InGaSe2 (C2/m), sheet, 2 layers / r2SCAN+D3(BJ) / ionization potential (IP) 5.82 eV